formula & space group & method & bulk modulus [GPa] \\
\hline
BaLaH2OCl & P4/nmm & r2SCAN+rVV10 & 56 \\
Sc7Pd40BeSn8 & I4/mmm & r2SCAN & 146 \\
ScTaRe3Al & P63mc & r2SCAN & 235 \\
molybdenum sulfide (Mo4S35) & #2 & r2SCAN+D4 & 22 \\